Simulation summary

RuPt2Ni2Al5 (space group P4mm), (110) surface, 6.4 Å film
functional: DFT-HSE06
remark: doubtful: it includes the strain energy of another functional's geometry
specific surface energy: 1.64 J/m2

NbAu4 (space group R-3m), (10-11) surface, 10.0 Å film
functional: DFT (LDA)
remark: doubtful: it includes the strain energy of another functional's geometry
specific surface energy: 1.83 J/m2

N2ScTi2 (space group Immm), (010) surface plane, 6.2 Å thick layer
functional: DFT-HSE06
remark: doubtful: it includes the strain energy of another functional's geometry
specific surface energy: 1.81 J/m2

NiAg2Cu4 (space group R3m), (11-20) surface, 5.3 Å film
functional: HSEsol
remark: doubtful: it includes the strain energy of another functional's geometry
specific surface energy: 1.21 J/m2